At the RPBE + harmonic transition-state theory on rescaled r²SCAN geometries and vibrations level, Cl interstitial migration in cubic Nb [Im-3m] (remark: not checked against measurements) shows a log10 diffusivity (m²/s, T = 100 °C) of -19.8, a log10 diffusivity (m²/s, T = 400 °C) of -14.0, a log10 diffusivity (m²/s, T = 800 °C) of -11.3, an effective activation energy of diffusivity, −kB d(ln D)/d(1/T), at 400 °C of 0.96 eV and a log₁₀[D₀/(m² s⁻¹)] at 400 °C of -6.8.
At the r²SCAN+rVV10 + harmonic transition-state theory on rescaled r²SCAN geometries and vibrations level, Cl interstitial migration in orthorhombic ZrSi₂ (zirconium silicide) [Cmcm] (Cl on the Si site with that Si atom displaced, slowest direction, along [010]) (remark: not checked against measurements; one saddle of the network is mostly a move of host atoms, with an assumed prefactor; most of the impurity would be trapped at vacancies, so a measured diffusivity would be lower; reaching this path from the most stable site may cost more) shows a log10 diffusivity (m²/s, T = 100 °C) of -40.8, a log10 diffusivity (m²/s, T = 400 °C) of -25.8, a log10 diffusivity (m²/s, T = 800 °C) of -19.0, an effective activation energy of diffusivity, −kB d(ln D)/d(1/T), at 400 °C of 2.47 eV and a log₁₀[D₀/(m² s⁻¹)] at 400 °C of -7.3.
At the RPBE + harmonic transition-state theory on rescaled r²SCAN geometries and vibrations level, a single F atom inserted into amorphous Ta₄N (averaged over cells, tunneling neglected) (remark: not checked against measurements; a most stable site has a host atom moved to another place, and a lower one may have been missed; for H in metallic glasses such barriers are mostly above the measured ones; a learned potential made the glass; may be off by several orders of magnitude) shows a base-10 logarithm of the diffusivity in m²/s at 25 °C of -42.0, a base-10 logarithm of the diffusivity in m²/s at 100 °C of -34.9 and a base-10 logarithm of the diffusivity in m²/s at 400 °C of -22.5.